Computed values

[LDA] magnesium and titanium co-doped zinc blende Al₀.₆₇Sc₀.₃₃N, 4.17 at.% Mg and 4.17 at.% Ti on the cation sublattice, stress-free, Al₂₈Sc₁₆Ti₂Mg₂N₄₈ SQS supercell, one configuration (remark: not checked against measurements): energy relative to the wurtzite phase = 116.3 meV per formula unit
[ωB97X-D3(BJ)] gas-phase ligand exchange Sc(Me-amd)Cp2 + SiH2Cl2 → ScCp2Cl + SiH2ClN(C(CH3)(NCH3))(CH3), Me-amd: N,N'-dimethylacetamidinate: transition-state entropy at 298 K and 1 bar (relative to the separated reactants, singlet path, step 2 of 2) = -234.9 J/(mol K), zero-point contribution to the transition-state enthalpy (relative to the separated reactants, singlet path, step 2 of 2) = 13.5 kJ/mol
[HSE06-D3(BJ) on r²SCAN+rVV10 geometries] one fluorine atom on suspended monolayer 1H-WSe₂ with a single top-side selenium vacancy (remark: barely checked against measurements): binding energy (at its deepest site, against the free atom, positive if bound) = 4.04 eV, energy relative to ½ F2 (at its deepest site) = -3.29 eV, energy relative to an adatom on the pristine sheet (at its deepest site) = -2.79 eV
[HSE06 on r²SCAN geometries] amorphous indium gallium zinc oxide with an atomic ratio of In:Ga:Zn = 2:3:1, In atom (bonded to 6 O at 2.13 to 2.27 Å), melt-quench model no. 5, without defects (remark: such values missed their lab check, which had only other elements; a learned potential made the glass): quadrupole coupling C_Q of ¹¹⁵In = -95 MHz